{"formula": "3C-gallium phosphide", "case": "P_Ga center, charge -1, spin 1/2, about C3v symmetry, nucleus: Ga with 4 P at 2.36 Å, 7.77 Å from the atom with the most spin, mean of 6 alike", "xc": "r2SCAN on HSE06 geometries", "net spin within the atom's Voronoi cell [electrons]": 0.006}
{"formula": "m-hafnium oxide", "case": "In_Hf–Nb_Hf pair, charge -1, spin 1/2, about C1 symmetry, nucleus: Hf with 7 O at 2.03 to 2.25 Å, 3.42 Å from the atom with the most spin", "xc": "HSE06 hybrid DFT", "net spin within the atom's Voronoi cell [electrons]": 0.007, "site-projected net spin of s character (PAW sphere) [electrons]": 0.001, "d-orbital spin population in the atom's PAW sphere [electrons]": 0.006}